compound; symmetry; theory; result
BaSr3Se3Te; Pmmm; r2SCAN meta-GGA; "crystal density 4.655 g cm⁻³; mean NN distance 3.201 Å; a-axis lattice constant 4.574 Å; unit-cell edge length b 6.507 Å; c lattice constant 9.164 Å; mean interatomic distance between barium and its 6 nearest neighbouring atoms 3.274 Å"
Zn4CdIn3Ga4; I4mm; r2SCAN meta-GGA; "crystal density 7.139 g cm⁻³; mean NN distance 2.691 Å; a-axis lattice constant 5.706 Å; c lattice constant 14.25 Å; mean interatomic distance between indium and its 5 nearest neighbouring atoms 2.944 Å; mean interatomic distance between cadmium and its 5 nearest neighbouring atoms 2.952 Å"
ZrWTa2C4; P-1, #2; r2SCAN meta-GGA; "crystal density 12.57 g cm⁻³; mean NN distance 2.209 Å; mean interatomic distance between tungsten and its 6 nearest neighbouring atoms 2.234 Å"
HfZr5Si3; Amm2, #38; r2SCAN meta-GGA; "crystal density 6.747 g cm⁻³; mean NN distance 2.772 Å; a-axis lattice constant 3.775 Å; unit-cell edge length b 12.74 Å; c lattice constant 7.356 Å; mean interatomic distance between hafnium and its 11 nearest neighbouring atoms 3.020 Å"
CdSn3Te4; Pm-3m, #221; r2SCAN meta-GGA; "crystal density 6.540 g cm⁻³; mean NN distance 3.144 Å; a-axis lattice constant 6.288 Å; mean interatomic distance between tin and its 6 nearest neighbouring atoms 3.144 Å; mean interatomic distance between cadmium and its 6 nearest neighbouring atoms 3.144 Å"
Sb2Ga2STe5; Cm; r²SCAN+D3(BJ); "crystal density 6.043 g cm⁻³; mean NN distance 2.764 Å; a-axis lattice constant 20.95 Å; unit-cell edge length b 3.992 Å; c lattice constant 7.248 Å; lattice angle β of the conventional cell 107.3 deg"
Zr3Ti3CoSeS; P-6; r2SCAN meta-GGA; "crystal density 6.475 g cm⁻³; mean NN distance 2.588 Å; a-axis lattice constant 7.069 Å; c lattice constant 3.481 Å; mean interatomic distance between selenium and its 9 nearest neighbouring atoms 2.784 Å; mean interatomic distance between sulfur and its 9 nearest neighbouring atoms 2.708 Å"
NiRu7; P-6m2, #187; r2SCAN meta-GGA; "crystal density 12.02 g cm⁻³; mean NN distance 2.610 Å; a-axis lattice constant 5.374 Å; c lattice constant 4.234 Å; mean interatomic distance between ruthenium and its 12 nearest neighbouring atoms 2.658 Å; mean interatomic distance between nickel and its 12 nearest neighbouring atoms 2.640 Å"
Ag4Ta3NbO12; Im-3m, #229; HSE06 hybrid DFT; "crystal density 8.446 g cm⁻³; mean NN distance 2.141 Å; a-axis lattice constant 7.911 Å; mean interatomic distance between tantalum and its 6 nearest neighbouring atoms 1.979 Å; mean interatomic distance between niobium and its 6 nearest neighbouring atoms 1.975 Å"
In4SeS; C2/m; r2SCAN meta-GGA; "crystal density 6.097 g cm⁻³; mean NN distance 2.828 Å; a-axis lattice constant 12.70 Å; unit-cell edge length b 4.055 Å; c lattice constant 12.06 Å; lattice angle β of the conventional cell 90.05 deg"
Fe4Pt4Pd2MnNi5; P2/m, #10; DFT (PBEsol); "crystal density 12.77 g cm⁻³; mean NN distance 2.579 Å; a-axis lattice constant 5.290 Å; unit-cell edge length b 7.245 Å; c lattice constant 5.310 Å; lattice angle β of the conventional cell 90.04 deg"
Fe6Ga4Si3Ge5; Amm2, #38; r2SCAN meta-GGA; "crystal density 7.500 g cm⁻³; mean NN distance 2.396 Å; a-axis lattice constant 10.28 Å; unit-cell edge length b 3.658 Å; c lattice constant 12.50 Å; mean interatomic distance between silicon and its 7 nearest neighbouring atoms 2.438 Å"
ZnGa2Po2Te2; C2, #5; DFT (PBEsol); "crystal density 6.747 g cm⁻³; mean NN distance 2.670 Å; a-axis lattice constant 13.42 Å; unit-cell edge length b 5.965 Å; c lattice constant 6.002 Å; lattice angle β of the conventional cell 115.9 deg"
In6AlGa3P10; Pm; DFT (PBEsol); "crystal density 4.408 g cm⁻³; mean NN distance 2.428 Å; a-axis lattice constant 6.978 Å; unit-cell edge length b 4.042 Å; c lattice constant 16.65 Å; lattice angle β of the conventional cell 97.94 deg"
AlIn3Se4; Cm, #8; r²SCAN+D3(BJ); "crystal density 5.040 g cm⁻³; mean NN distance 2.554 Å; a-axis lattice constant 16.96 Å; unit-cell edge length b 3.938 Å; c lattice constant 6.843 Å; lattice angle β of the conventional cell 97.86 deg"
Sn2SiTe3S; Cm; HSE06 hybrid DFT; "crystal density 4.398 g cm⁻³; mean NN distance 2.442 Å; a-axis lattice constant 10.54 Å; unit-cell edge length b 8.301 Å; c lattice constant 6.511 Å; lattice angle β of the conventional cell 115.7 deg"
AlIn5Sb6; P31m, #157; r2SCAN meta-GGA; "crystal density 5.393 g cm⁻³; mean NN distance 2.769 Å; a-axis lattice constant 7.924 Å; c lattice constant 7.540 Å; mean interatomic distance between indium and its 4 nearest neighbouring atoms 2.836 Å; mean interatomic distance between aluminum and its 4 nearest neighbouring atoms 2.688 Å"
Sn3Ge2; Imma, #74; r2SCAN meta-GGA; "crystal density 5.522 g cm⁻³; mean NN distance 2.652 Å; a-axis lattice constant 4.389 Å; unit-cell edge length b 4.400 Å; c lattice constant 31.23 Å; mean interatomic distance between germanium and its 4 nearest neighbouring atoms 2.617 Å"
HfZr2O; C2, #5; r2SCAN meta-GGA; "crystal density 8.871 g cm⁻³; mean NN distance 2.250 Å; a-axis lattice constant 5.596 Å; unit-cell edge length b 9.773 Å; c lattice constant 5.161 Å; lattice angle β of the conventional cell 90.72 deg"
Ta4Ti2SnPb; C2, #5; r2SCAN meta-GGA; "crystal density 12.76 g cm⁻³; mean NN distance 2.717 Å; a-axis lattice constant 12.96 Å; unit-cell edge length b 7.468 Å; c lattice constant 7.504 Å; lattice angle β of the conventional cell 124.8 deg"
Cd2SnPbPAs3; P1; r2SCAN meta-GGA; "crystal density 5.886 g cm⁻³; mean NN distance 2.592 Å; a-axis lattice constant 6.112 Å; unit-cell edge length b 6.146 Å; c lattice constant 7.432 Å; mean interatomic distance between tin and its 4 nearest neighbouring atoms 2.602 Å"
MoW3O6; R3, #146; r2SCAN meta-GGA; "crystal density 11.61 g cm⁻³; mean NN distance 2.067 Å; a-axis lattice constant 4.626 Å; c lattice constant 17.20 Å; mean interatomic distance between molybdenum and its 6 nearest neighbouring atoms 2.115 Å; mean interatomic distance between tungsten and its 6 nearest neighbouring atoms 2.101 Å"
Ba3SrPd2Au; R3m, #160; r2SCAN meta-GGA; "crystal density 6.519 g cm⁻³; mean NN distance 3.283 Å; a-axis lattice constant 5.478 Å; c lattice constant 26.74 Å; mean interatomic distance between strontium and its 5 nearest neighbouring atoms 3.296 Å; mean interatomic distance between barium and its 5 nearest neighbouring atoms 3.355 Å"
Ca4MnCoTa2O12; P-1; r2SCAN meta-GGA; "crystal density 5.929 g cm⁻³; mean NN distance 2.030 Å; a-axis lattice constant 5.384 Å; unit-cell edge length b 5.533 Å; c lattice constant 7.784 Å; mean interatomic distance between manganese and its 6 nearest neighbouring atoms 1.950 Å"